DFT results

The (100) surface of MoMn (Fd-3m) was studied in DFT-PBEsol, where its work function equals 3.88 eV.